crystal & space group & system & theory & avg. E_bind of interstitial O [eV/atom] & ΔV/V0 on O insertion [%] \\
\hline
tetragonal Na5Li2Hg & P4/mmm, tetragonal & element: O & r2SCAN & 3.72 & -13.4 \\